Calculated properties

According to DFT (PBEsol), SrHOI (space group C2/m) has a calculated largest E_g near the Fermi energy of 3.839 eV and a calculated energy gap between occupied and unoccupied states of 3.839 eV.

At the DFT (PBEsol) level, a Sn dopant on a Pb site (site 2 of 2) in Pb4CdTe5 (lead cadmium telluride) (space group C2/m) (1 out of 12) shows a cell length a of 7.789 angstrom, a lattice parameter b of 4.491 angstrom, a lattice parameter c of 18.43 angstrom, a mean dopant–neighbour distance over the 6 closest atoms of 3.156 angstrom and a volume change per atom of -0.494 %.

At the HSE06 hybrid DFT level, YRhAl4Ge2 (yttrium rhodium aluminum germanide) (space group R-3m) shows an electronic density of states near the Fermi level (within about 0.2 eV) of 0.187 states/eV per atom.

According to TASK, Ga2Al4AsP5 (space group P1) (remark: doubtful) has an electron effective mass m* of 0.36 m_e.

According to r2SCAN meta-GGA, the (110) surface of Sc5ZrIn4 (space group P4/mmm) (4.6 Å film) has a surface energy per unit area of 1.12 J m⁻².

At the SCAN+rVV10 level, a Ru dopant on a Zn site (site 5 of 8) in zinc(II) sulfide (space group P3m1) (1 out of 24) shows a total magnetic moment per cell of 2 μ_B and a largest local magnetic moment (spin contribution) of 1.396 μ_B.

According to SCAN+rVV10, the (0001) face of Ta-Mo compound Ta3Mo4 (space group R-3m) (t_film = 19.5 Å) (remark: doubtful: it includes the strain energy of another functional's geometry) has a surface energy per unit area of 3.87 J m⁻².

At the r2SCAN+rVV10 level, a neutral Sn-on-Te antisite (next to 1 Ca, 3 Pb and 2 Sn) in CaPb2SnTe4 (calcium lead tin telluride) (space group P2/m) (relative to the pure elements, supercell of 32 atoms) (remark: doubtful: it includes the strain energy of another functional's geometry) shows a formation energy E_f of 2.41 eV.

According to DFT-LDA, a sheet of Ge2SeTe (under +0.75% of biaxial strain in its plane) (remark: doubtful) has an IP of 4.50 eV.

According to rVV10, L12 Pt3Co has an electronic density of states near the Fermi level (within about 0.4 eV) of 1.304 states/eV per atom, a spin polarisation near the Fermi level of -40.99 % and a largest local magnetic moment (spin contribution) of 1.877 μ_B. When it is measured, the ordered moment is 1.64 μB (Cu3Au type, for Co, atomically ordered).

At the r2SCAN+rVV10 level, a Bi dopant on a Cd site (site 1 of 2) in ordered Cd0.5Zn0.5S (space group Cm) (1 out of 8) shows a total magnetic moment per cell of 1 μ_B and a largest local magnetic moment (spin contribution) of 0.277 μ_B.

At the r2SCAN meta-GGA level, the (11-20) face of Fe-Co-Ni compound Fe2Co3Ni2 (space group R3m) (t_film = 3.7 Å) shows a surface energy per unit area of 2.43 J m⁻².